Formula & Space group & Theory & Refractive index at 589 nm (across c) & Refractive index at 589 nm (along c) \\
\hline
KPbMnBr₆ & P3̄1c & r2SCAN+U+rVV10 shifted to the HSE06 gap & 2.00 & 1.99 \\